First-principles data

1. Fe5Pt4Ni in Pmmm, (110) surface, 8.6 Å film: hybrid DFT (HSE06) net magnetic moment 1.9 μB/atom
2. hexagonal MnCoGe in P63/mmc, (11-20) slab, 6.0 Å thick film: DFT (PBEsol) net magnetic moment 1.1 μB/atom